With r2SCAN+rVV10, we obtain for copper vanadium telluride (space group P3m1, #156) a volume of 24.1 Å³ per atom.